DFT results

β-RbCrCl₃ (C2/m)
functional: r2SCAN
max. atomic spin moment ms: 3.752 μ_B